At the HSE level, InNbO3 (space group R-3, rhombohedral) shows a theoretical band gap E_g of 1.54 eV.
At the r²SCAN level, Hf3MgN4 (space group Pm-3m, cubic) shows a G-modulus of 191 GPa and a Young's modulus of elasticity of 460 GPa.